Formula, Space group, Functional, Average electron effective mass [m_0]
Cs2AgCoI6, P-3m1, GGA-PBEsol, 0.94
ordered Cd0.4Zn0.6Se0.4Te0.6, "Cm, #8", PBEsol+D3, 0.07
ZnGa2Se3Te, C2, vdW-DF-cx, 0.13
HfSn2S5Se, Cm, rev-vdW-DF2, 0.57